[DFT-HSE06] antiperovskite Ba3SnO (Pm-3m), Br substituting for O, 1 in 8: total spin moment ms of the cell = 3 μB, maximum spin magnetic moment on a single atom = 0.167 μB
[DFT-PBEsol] ZrMo2O8 (C2/c), Ta substituting for Mo, 1 in 8: total spin moment ms of the cell = 1 μB, maximum spin magnetic moment on a single atom = 0.401 μB
[DFT-r2SCAN] zinc vanadium fluoride ZnVF5 (C2/c, monoclinic), neutral F vacancy (Vac_F) (site 2 of 3), 28-atom cell: total spin moment ms of the cell = 9 μB, maximum spin magnetic moment on a single atom = 2.167 μB
[RS-DDH] magnesium silver chloride MgAgCl3 (R-3, rhombohedral), neutral Ag vacancy (V_Ag), 40-atom cell: total spin moment ms of the cell = 1 μB
[DFT-r2SCAN] Fe2P2O7 (ferrous pyrophosphate) (C2/m, monoclinic), substitutional Sb on the P site (Sb_P), 1 in 6: total spin moment ms of the cell = 24 μB, maximum spin magnetic moment on a single atom = 3.609 μB
[optB88-vdW] LaBi2O4I (P4/mmm), Pb substituting for Bi, 1 in 8 (remark: doubtful): total spin moment ms of the cell = 0.183 μB, maximum spin magnetic moment on a single atom = 0.017 μB
[DFT-PBEsol] scandium aluminum nitride ScAl2N3 (P-6m2, hexagonal), neutral N vacancy (V_N) (next to 3 Al and 2 Sc), 48-atom cell (remark: doubtful): total spin moment ms of the cell = 0.122 μB, maximum spin magnetic moment on a single atom = 0.007 μB
[TASK] Zr3GeO8 (I-42m, tetragonal), substitutional Re on the Zr site (Re_Zr) (4-fold site), 16.7% Re: total spin moment ms of the cell = 3.001 μB
[DFT-r2SCAN] K2PdF6 (potassium hexafluoropalladate(IV)) (P-3m1, trigonal), substitutional Cu on the Pd site (Cu_Pd), 1 in 6: total spin moment ms of the cell = 1.004 μB, maximum spin magnetic moment on a single atom = 0.722 μB
[DFT (LDA)] B4P2AsSb (P-4m2, tetragonal), neutral As vacancy (V_As), 32-atom cell: total spin moment ms of the cell = 0.915 μB, maximum spin magnetic moment on a single atom = 0.034 μB
[r2SCAN+D3(BJ)-ATM] gold oxide AuO (I4_1/a, tetragonal), substitutional N on the O site (N_O), 1 in 16: total spin moment ms of the cell = 1 μB, maximum spin magnetic moment on a single atom = 0.621 μB
[DFT-r2SCAN] Al3Ca3Si2SbO14 (P321, trigonal), substitutional N on the O site (N_O) (next to 1 Al and 1 Si), 1 in 42 (remark: doubtful: the cell isn't fully relaxed): total spin moment ms of the cell = 1 μB, maximum spin magnetic moment on a single atom = 0.589 μB